Relaxed structures from a DFT study of MoCl5 adsorbed on Mo(321) precovered with 7.2 CO per nm²

They can include metastable forms and reference structures, such as a clean host or a free molecule. Learned potentials proposed many of the starting structures, and made any amorphous part.

A slab (C8Cl5Mo67O8), relaxed in rev-vdW-DF2 with the first 30 atoms held:
88
Lattice="9.9571 0 0 -1.9914 11.1768 0 0 0 25" pbc="T T F"
Mo 0 0 6
Mo 7.966 1.863 6
Mo 5.974 3.726 6
Mo 3.983 5.588 6
Mo 1.991 7.451 6
Mo 0 9.314 6
Mo 2.987 0.532 6.841
Mo 0.996 2.395 6.841
Mo 8.961 4.258 6.841
Mo 6.97 6.121 6.841
Mo 4.978 7.983 6.841
Mo 2.987 9.846 6.841
Mo 5.974 1.065 7.683
Mo 3.983 2.927 7.683
Mo 1.991 4.79 7.683
Mo 0 6.653 7.683
Mo 7.966 8.516 7.683
Mo 5.974 10.379 7.683
Mo 8.961 1.597 8.525
Mo 6.97 3.46 8.525
Mo 4.978 5.322 8.525
Mo 2.987 7.185 8.525
Mo 0.996 9.048 8.525
Mo -0.996 10.911 8.525
Mo 3.983 0.266 9.366
Mo 1.991 2.129 9.366
Mo 0 3.992 9.366
Mo 7.966 5.854 9.366
Mo 5.974 7.717 9.366
Mo 3.983 9.58 9.366
Mo 6.991 0.791 10.195
Mo 4.983 2.67 10.211
Mo 2.997 4.516 10.195
Mo 0.975 6.388 10.159
Mo -0.993 8.246 10.221
Mo 6.991 10.103 10.198
Mo 4 6.906 10.996
Mo 0.059 1.333 11.063
Mo 8.025 3.185 11.07
Mo 6.007 5.053 11.072
Mo 2.013 8.79 11.062
Mo 0.022 10.653 11.06
Mo 4.986 0.008 11.936
Mo 3.031 1.85 11.911
Mo 1.026 3.71 11.917
Mo -0.954 5.542 11.877
Mo 6.982 7.445 11.889
Mo 4.964 9.263 11.87
Mo 1.955 6.164 12.601
Mo 8.074 0.399 12.659
Mo 6.081 2.333 12.702
Mo -0.043 7.936 12.703
Mo 8.018 9.836 12.746
Mo 4.023 4.262 12.817
Mo 2.924 8.482 13.53
Mo 1.076 1.052 13.647
Mo 8.936 2.916 13.597
Mo 6.954 4.788 13.575
Mo 4.868 6.664 13.623
Mo 0.991 10.389 13.564
Mo 7.911 7.123 14.24
Mo 2.05 3.671 14.316
Mo 4.108 11.008 14.275
C 7.391 1.494 14.42
Mo 3.99 1.836 14.429
C 3.043 5.912 14.394
Mo 5.944 9.037 14.426
C 5.382 3.443 14.5
Mo -0.015 5.393 14.506
O 7.953 2.155 15.348
O 6.084 4.034 15.381
O 2.336 5.504 15.432
C 7.649 9.093 15.481
C 5.519 6.82 15.565
Cl 1.458 8.992 15.605
Mo 2.731 0.235 15.985
Cl 0.403 0.742 15.951
C -0.203 4.011 15.972
C -0.668 6.338 16.188
O -1.488 9.13 16.329
C 5.283 9.576 16.265
Cl 5.19 0.689 16.377
Cl 2.835 2.693 16.516
O 5.644 6.6 16.709
O -0.324 3.482 16.995
O -0.913 6.636 17.281
O 5.079 9.681 17.399
Cl 0.693 10.876 18.287

A slab (C8Cl5Mo67O8), relaxed in rev-vdW-DF2 with the first 30 atoms held:
88
Lattice="9.9571 0 0 -1.9914 11.1768 0 0 0 25" pbc="T T F"
Mo 0 0 6
Mo 7.966 1.863 6
Mo 5.974 3.726 6
Mo 3.983 5.588 6
Mo 1.991 7.451 6
Mo 0 9.314 6
Mo 2.987 0.532 6.841
Mo 0.996 2.395 6.841
Mo 8.961 4.258 6.841
Mo 6.97 6.121 6.841
Mo 4.978 7.983 6.841
Mo 2.987 9.846 6.841
Mo 5.974 1.065 7.683
Mo 3.983 2.927 7.683
Mo 1.991 4.79 7.683
Mo 0 6.653 7.683
Mo 7.966 8.516 7.683
Mo 5.974 10.379 7.683
Mo 8.961 1.597 8.525
Mo 6.97 3.46 8.525
Mo 4.978 5.322 8.525
Mo 2.987 7.185 8.525
Mo 0.996 9.048 8.525
Mo -0.996 10.911 8.525
Mo 3.983 0.266 9.366
Mo 1.991 2.129 9.366
Mo 0 3.992 9.366
Mo 7.966 5.854 9.366
Mo 5.974 7.717 9.366
Mo 3.983 9.58 9.366
Mo 6.991 0.791 10.195
Mo 4.983 2.67 10.211
Mo 2.997 4.517 10.194
Mo 0.976 6.388 10.159
Mo -0.993 8.246 10.221
Mo 6.991 10.103 10.198
Mo 4 6.906 10.996
Mo 0.059 1.333 11.063
Mo 8.025 3.185 11.07
Mo 6.007 5.053 11.071
Mo 2.014 8.79 11.062
Mo 0.023 10.654 11.06
Mo 4.987 0.009 11.936
Mo 3.031 1.85 11.911
Mo 1.026 3.71 11.917
Mo -0.954 5.542 11.877
Mo 6.982 7.445 11.888
Mo 4.964 9.264 11.87
Mo 1.955 6.164 12.601
Mo 8.074 0.401 12.658
Mo 6.08 2.334 12.702
Mo -0.043 7.936 12.703
Mo 8.018 9.837 12.746
Mo 4.022 4.263 12.817
Mo 2.924 8.483 13.53
Mo 1.076 1.053 13.647
Mo 8.936 2.917 13.597
Mo 6.953 4.788 13.574
Mo 4.868 6.667 13.622
Mo 0.991 10.39 13.564
Mo 7.91 7.122 14.239
Mo 2.051 3.672 14.316
Mo 4.109 11.01 14.274
C 7.389 1.497 14.419
Mo 3.989 1.836 14.429
C 3.044 5.912 14.394
Mo 5.949 9.041 14.426
C 5.381 3.445 14.501
Mo -0.015 5.394 14.506
O 7.951 2.158 15.348
O 6.08 4.039 15.381
O 2.337 5.504 15.432
C 7.663 9.095 15.469
C 5.506 6.84 15.569
Cl 1.46 8.993 15.604
Mo 2.728 0.236 15.985
Cl 0.4 0.748 15.95
C -0.205 4.015 15.974
C -0.67 6.341 16.186
O -1.474 9.14 16.317
C 5.326 9.614 16.268
Cl 5.187 0.684 16.377
Cl 2.835 2.694 16.517
O 5.623 6.621 16.713
O -0.327 3.486 16.998
O -0.917 6.643 17.278
O 5.153 9.746 17.404
Cl 0.689 10.878 18.287

A slab (C8Cl5Mo67O8), relaxed in rev-vdW-DF2 with the first 30 atoms held:
88
Lattice="9.9571 0 0 -1.9914 11.1768 0 0 0 25" pbc="T T F"
Mo 0 0 6
Mo 7.966 1.863 6
Mo 5.974 3.726 6
Mo 3.983 5.588 6
Mo 1.991 7.451 6
Mo 0 9.314 6
Mo 2.987 0.532 6.841
Mo 0.996 2.395 6.841
Mo 8.961 4.258 6.841
Mo 6.97 6.121 6.841
Mo 4.978 7.983 6.841
Mo 2.987 9.846 6.841
Mo 5.974 1.065 7.683
Mo 3.983 2.927 7.683
Mo 1.991 4.79 7.683
Mo 0 6.653 7.683
Mo 7.966 8.516 7.683
Mo 5.974 10.379 7.683
Mo 8.961 1.597 8.525
Mo 6.97 3.46 8.525
Mo 4.978 5.322 8.525
Mo 2.987 7.185 8.525
Mo 0.996 9.048 8.525
Mo -0.996 10.911 8.525
Mo 3.983 0.266 9.366
Mo 1.991 2.129 9.366
Mo 0 3.992 9.366
Mo 7.966 5.854 9.366
Mo 5.974 7.717 9.366
Mo 3.983 9.58 9.366
Mo 0.964 6.397 10.142
Mo 6.989 0.777 10.191
Mo 4.995 2.664 10.215
Mo 3.004 4.515 10.188
Mo -1.006 8.257 10.235
Mo 6.983 10.104 10.213
Mo 8.001 3.193 11.032
Mo 4.007 6.908 11
Mo 0.045 1.335 11.067
Mo 6.003 5.066 11.087
Mo 2.02 8.776 11.053
Mo 0.02 10.645 11.061
Mo 5.003 0.001 11.936
Mo 3.035 1.848 11.895
Mo 1.045 3.717 11.862
Mo -0.984 5.553 11.884
Mo 6.978 7.44 11.895
Mo 4.974 9.247 11.927
Mo 8.015 0.444 12.643
Mo 1.956 6.138 12.573
Mo 6.055 2.371 12.677
Mo -0.033 7.917 12.739
Mo 4.009 4.226 12.795
Mo 8.006 9.812 12.8
Mo 2.944 8.482 13.543
Mo 1.049 10.35 13.491
Mo 1.101 1.063 13.6
Mo 9.032 2.925 13.6
Mo 6.953 4.776 13.624
Mo 4.862 6.617 13.709
Mo 2.005 3.642 14.281
Mo -0.018 5.394 14.41
C 2.93 5.873 14.373
Mo 7.907 7.116 14.363
Mo 5.866 9.016 14.375
Mo 4.058 10.994 14.358
C 7.763 1.536 14.509
Mo 3.947 1.787 14.451
C 5.421 3.272 14.608
O 6.139 3.892 15.437
O 2.203 5.457 15.415
Cl -1.89 10.835 15.361
Cl 1.244 8.878 15.527
O 7.326 1.141 15.601
C 9.252 3.288 15.596
C 5.123 6.378 15.712
Mo 2.501 0.066 15.867
C 7.433 8.032 16.138
C 4.828 9.247 16.111
C -0.588 6.193 16.207
Cl 4.811 0.529 16.456
Cl 2.452 2.503 16.464
O 9.21 3.201 16.758
O 5.091 6.174 16.847
O 4.393 9.172 17.185
O 7.39 8.355 17.254
O -0.555 6.366 17.356
Cl 0.005 10.71 18.114

A slab (C8Cl5Mo67O8), relaxed in rev-vdW-DF2 with the first 30 atoms held:
88
Lattice="9.9571 0 0 -1.9914 11.1768 0 0 0 25" pbc="T T F"
Mo 0 0 6
Mo 7.966 1.863 6
Mo 5.974 3.726 6
Mo 3.983 5.588 6
Mo 1.991 7.451 6
Mo 0 9.314 6
Mo 2.987 0.532 6.841
Mo 0.996 2.395 6.841
Mo 8.961 4.258 6.841
Mo 6.97 6.121 6.841
Mo 4.978 7.983 6.841
Mo 2.987 9.846 6.841
Mo 5.974 1.065 7.683
Mo 3.983 2.927 7.683
Mo 1.991 4.79 7.683
Mo 0 6.653 7.683
Mo 7.966 8.516 7.683
Mo 5.974 10.379 7.683
Mo 8.961 1.597 8.525
Mo 6.97 3.46 8.525
Mo 4.978 5.322 8.525
Mo 2.987 7.185 8.525
Mo 0.996 9.048 8.525
Mo -0.996 10.911 8.525
Mo 3.983 0.266 9.366
Mo 1.991 2.129 9.366
Mo 0 3.992 9.366
Mo 7.966 5.854 9.366
Mo 5.974 7.717 9.366
Mo 3.983 9.58 9.366
Mo 6.983 0.785 10.189
Mo 4.977 2.664 10.212
Mo 2.984 4.532 10.192
Mo 0.975 6.397 10.184
Mo -0.975 8.233 10.198
Mo 6.987 10.1 10.165
Mo 7.999 3.183 11.042
Mo 0.055 10.642 11.03
Mo 0.046 1.338 11.055
Mo 6.011 5.031 11.052
Mo 4.013 6.904 11.066
Mo 2.033 8.763 11.087
Mo 3.018 1.872 11.876
Mo 1.035 3.684 11.906
Mo -0.984 5.558 11.878
Mo 7 7.431 11.89
Mo 3.014 11.158 11.916
Mo 4.962 9.279 11.957
Mo 1.925 6.114 12.631
Mo 8.033 9.819 12.606
Mo 8.081 0.431 12.658
Mo 6.069 2.299 12.737
Mo 4.017 4.239 12.764
Mo 0.05 7.951 12.814
Mo 4.959 6.665 13.506
Mo 1.01 10.396 13.519
Mo 1.041 0.988 13.635
Mo 8.903 2.889 13.625
Mo 6.875 4.816 13.564
Mo 3.091 8.498 13.704
C 3.064 5.564 14.289
Mo 7.887 7.23 14.267
C 7.359 1.544 14.407
Mo 4.032 1.831 14.363
Mo -0.179 5.277 14.404
Mo 6.166 9.137 14.411
Mo 3.935 10.997 14.362
C 5.264 3.522 14.466
Mo 1.971 3.746 14.529
C 7.563 10.91 14.49
O 3.48 6.623 15.028
O 5.918 4.2 15.346
Cl 0.096 8.756 15.263
O 7.035 1.118 15.575
C 8.733 3.384 15.614
O 7.142 10.575 15.638
C 5.949 7.795 15.938
Cl 1.378 1.725 15.953
Mo 1.268 11.031 15.963
C -0.965 6.072 16.083
Cl 3.143 9.484 16.183
C 1.636 4.757 16.26
Cl 4.369 1.808 16.803
O 8.509 3.301 16.753
O 5.8 7.135 16.883
O 8.701 6.375 17.173
O 1.674 5.23 17.316
Cl 0.191 10.562 17.997

A slab (C8Cl5Mo67O8), relaxed in rev-vdW-DF2 with the first 30 atoms held:
88
Lattice="9.9571 0 0 -1.9914 11.1768 0 0 0 25" pbc="T T F"
Mo 0 0 6
Mo 7.966 1.863 6
Mo 5.974 3.726 6
Mo 3.983 5.588 6
Mo 1.991 7.451 6
Mo 0 9.314 6
Mo 2.987 0.532 6.841
Mo 0.996 2.395 6.841
Mo 8.961 4.258 6.841
Mo 6.97 6.121 6.841
Mo 4.978 7.983 6.841
Mo 2.987 9.846 6.841
Mo 5.974 1.065 7.683
Mo 3.983 2.927 7.683
Mo 1.991 4.79 7.683
Mo 0 6.653 7.683
Mo 7.966 8.516 7.683
Mo 5.974 10.379 7.683
Mo 8.961 1.597 8.525
Mo 6.97 3.46 8.525
Mo 4.978 5.322 8.525
Mo 2.987 7.185 8.525
Mo 0.996 9.048 8.525
Mo -0.996 10.911 8.525
Mo 3.983 0.266 9.366
Mo 1.991 2.129 9.366
Mo 0 3.992 9.366
Mo 7.966 5.854 9.366
Mo 5.974 7.717 9.366
Mo 3.983 9.58 9.366
Mo 0.964 6.397 10.142
Mo 6.989 0.777 10.191
Mo 4.995 2.663 10.216
Mo 3.004 4.515 10.188
Mo -1.006 8.256 10.235
Mo 6.983 10.104 10.212
Mo 8 3.193 11.032
Mo 4.007 6.908 11.001
Mo 0.045 1.335 11.067
Mo 6.003 5.066 11.088
Mo 2.02 8.776 11.054
Mo 0.02 10.645 11.061
Mo 5.003 0 11.936
Mo 3.035 1.848 11.896
Mo 1.044 3.716 11.861
Mo -0.985 5.553 11.883
Mo 6.978 7.44 11.895
Mo 4.974 9.247 11.927
Mo 8.016 0.443 12.641
Mo 1.956 6.138 12.573
Mo 6.055 2.37 12.678
Mo -0.033 7.917 12.738
Mo 4.008 4.226 12.796
Mo 8.005 9.812 12.8
Mo 2.944 8.481 13.545
Mo 1.049 10.348 13.492
Mo 1.1 1.062 13.6
Mo 9.03 2.924 13.598
Mo 6.951 4.776 13.625
Mo 4.862 6.617 13.71
Mo 2.003 3.641 14.28
Mo -0.019 5.392 14.41
C 2.93 5.873 14.373
Mo 7.907 7.115 14.362
Mo 5.869 9.017 14.376
Mo 4.059 10.995 14.358
C 7.756 1.541 14.506
Mo 3.946 1.786 14.451
C 5.417 3.272 14.607
O 6.135 3.893 15.436
O 2.203 5.455 15.414
Cl -1.894 10.839 15.362
Cl 1.252 8.877 15.531
O 7.321 1.146 15.599
C 9.261 3.28 15.594
C 5.123 6.381 15.712
Mo 2.5 0.064 15.868
C 7.44 8.031 16.138
C 4.836 9.251 16.115
C -0.59 6.185 16.209
Cl 4.81 0.525 16.454
Cl 2.454 2.501 16.463
O 9.224 3.187 16.756
O 5.091 6.177 16.848
O 4.404 9.176 17.19
O 7.399 8.356 17.254
O -0.559 6.355 17.358
Cl 0.005 10.707 18.115

A slab (C8Cl5Mo67O8), relaxed in rev-vdW-DF2 with the first 30 atoms held:
88
Lattice="9.9571 0 0 -1.9914 11.1768 0 0 0 25" pbc="T T F"
Mo 0 0 6
Mo 7.966 1.863 6
Mo 5.974 3.726 6
Mo 3.983 5.588 6
Mo 1.991 7.451 6
Mo 0 9.314 6
Mo 2.987 0.532 6.841
Mo 0.996 2.395 6.841
Mo 8.961 4.258 6.841
Mo 6.97 6.121 6.841
Mo 4.978 7.983 6.841
Mo 2.987 9.846 6.841
Mo 5.974 1.065 7.683
Mo 3.983 2.927 7.683
Mo 1.991 4.79 7.683
Mo 0 6.653 7.683
Mo 7.966 8.516 7.683
Mo 5.974 10.379 7.683
Mo 8.961 1.597 8.525
Mo 6.97 3.46 8.525
Mo 4.978 5.322 8.525
Mo 2.987 7.185 8.525
Mo 0.996 9.048 8.525
Mo -0.996 10.911 8.525
Mo 3.983 0.266 9.366
Mo 1.991 2.129 9.366
Mo 0 3.992 9.366
Mo 7.966 5.854 9.366
Mo 5.974 7.717 9.366
Mo 3.983 9.58 9.366
Mo 6.98 0.787 10.201
Mo 4.99 2.659 10.191
Mo 2.989 4.535 10.193
Mo 0.995 6.395 10.186
Mo -0.987 8.253 10.229
Mo 6.988 10.093 10.194
Mo 0.029 1.328 11.034
Mo 6.004 5.057 11.047
Mo 4.015 6.906 11.014
Mo 8.002 3.181 11.058
Mo 2.006 8.793 11.082
Mo 0.024 10.626 11.08
Mo 1.031 3.722 11.836
Mo 3.003 1.862 11.907
Mo -0.982 5.579 11.896
Mo 6.998 7.445 11.923
Mo 4.977 9.296 11.91
Mo 2.988 11.172 11.886
Mo 8.06 0.403 12.668
Mo 4.051 4.229 12.663
Mo 1.977 6.127 12.705
Mo 6.069 2.285 12.77
Mo 0.005 7.966 12.787
Mo 8.007 9.816 12.803
Mo 2.979 8.52 13.447
Mo 1.021 1.164 13.489
Mo 8.98 2.833 13.584
Mo 6.905 4.758 13.618
Mo 0.975 10.383 13.617
Mo 4.892 6.68 13.66
Mo -0.122 5.239 14.236
Mo 3.934 1.828 14.312
C 5.299 3.581 14.434
Mo 1.873 3.709 14.426
C 3.239 5.503 14.398
Mo 7.944 7.231 14.408
Mo 6.036 9.129 14.36
C 7.342 1.515 14.508
Mo 4.049 11.085 14.543
O 8.065 2.154 15.354
O 4.839 3.272 15.584
O 2.878 5.123 15.579
C 6.921 5.186 15.596
C 4.637 7.296 15.56
Mo -0.374 8.985 15.553
Cl 2.066 9.097 15.615
Cl 1.758 0.278 15.687
C 0.778 3.182 16.077
C 5.131 0.685 16.192
Cl -0.212 6.58 16.236
C 5.134 10.624 16.197
Cl 7.303 8.575 16.412
O 4.44 7.443 16.699
O 6.838 5.176 16.757
O 0.246 2.957 17.08
O 4.76 0.948 17.259
O 5.556 10.699 17.279
Cl 0.054 9.221 17.898

A slab (C8Mo66O8), relaxed in rev-vdW-DF2 with the first 30 atoms held:
82
Lattice="9.9571 0 0 -1.9914 11.1768 0 0 0 25" pbc="T T F"
Mo 0 0 6
Mo 7.966 1.863 6
Mo 5.974 3.726 6
Mo 3.983 5.588 6
Mo 1.991 7.451 6
Mo 0 9.314 6
Mo 2.987 0.532 6.841
Mo 0.996 2.395 6.841
Mo 8.961 4.258 6.841
Mo 6.97 6.121 6.841
Mo 4.978 7.983 6.841
Mo 2.987 9.846 6.841
Mo 5.974 1.065 7.683
Mo 3.983 2.927 7.683
Mo 1.991 4.79 7.683
Mo 0 6.653 7.683
Mo 7.966 8.516 7.683
Mo 5.974 10.379 7.683
Mo 8.961 1.597 8.525
Mo 6.97 3.46 8.525
Mo 4.978 5.322 8.525
Mo 2.987 7.185 8.525
Mo 0.996 9.048 8.525
Mo -0.996 10.911 8.525
Mo 3.983 0.266 9.366
Mo 1.991 2.129 9.366
Mo 0 3.992 9.366
Mo 7.966 5.854 9.366
Mo 5.974 7.717 9.366
Mo 3.983 9.58 9.366
Mo 7.001 0.78 10.204
Mo 5.001 2.654 10.207
Mo 2.986 4.518 10.201
Mo 0.994 6.388 10.177
Mo -0.978 8.249 10.217
Mo 6.992 10.09 10.206
Mo 5.991 5.051 11.034
Mo 4.02 6.903 11.007
Mo 0.054 1.327 11.064
Mo 8.013 3.196 11.075
Mo 2.032 8.76 11.082
Mo 0.039 10.627 11.066
Mo 3.008 1.875 11.933
Mo 1.028 3.719 11.906
Mo -0.941 5.577 11.887
Mo 7.022 7.412 11.917
Mo 2.981 11.16 11.852
Mo 4.988 9.268 11.965
Mo 8.076 0.476 12.649
Mo 6.028 2.293 12.742
Mo 4.037 4.251 12.714
Mo 2.004 6.131 12.682
Mo 8.019 9.808 12.746
Mo 0.006 7.968 12.782
Mo 1.078 1.053 13.502
Mo 2.926 8.499 13.502
Mo 1.052 10.382 13.508
Mo 8.963 2.871 13.568
Mo 6.946 4.748 13.645
Mo 4.902 6.635 13.67
Mo -0.091 5.346 14.298
Mo 7.934 7.242 14.256
Mo 5.999 9.026 14.271
Mo 4.064 1.81 14.357
Mo 1.95 3.651 14.43
Mo 4.014 10.975 14.434
C 5.387 3.65 14.511
C 3.139 5.7 14.461
C 7.402 1.326 14.666
O 8.104 2.024 15.42
C 7.943 4.938 15.357
C 1.272 2.118 15.52
C 2.302 10.9 15.543
O 4.908 3.281 15.633
O 2.701 5.222 15.595
C 5.482 6.933 15.601
O 0.866 1.069 15.942
C 4.959 10.302 16.08
O 8.647 5.081 16.343
O 1.473 10.756 16.392
O 5.654 6.928 16.759
O 5.5 10.051 17.085
